Calculated properties

Si(001)-(2×1):H at an in-plane strain of −3.0%, neutral Te atom on Si's site, 2.22 nm² slab cell by r2SCAN+rVV10 (remark: this method missed its lab check) → segregation energy from the ninth atomic layer to the top atomic layer (negative if favourable) -0.84 eV, segregation energy from the ninth atomic layer to the second atomic layer (negative if favourable) -0.27 eV, segregation energy from the ninth atomic layer to the third atomic layer (between the dimer rows) (negative if favourable) 0.13 eV, segregation energy from the ninth atomic layer to the fourth atomic layer (between the dimer rows) (negative if favourable) -0.02 eV, segregation energy from the ninth atomic layer to the fourth atomic layer (under a dimer row) (negative if favourable) 0.23 eV, segregation energy from the ninth atomic layer to the sixth atomic layer (negative if favourable) 0.03 eV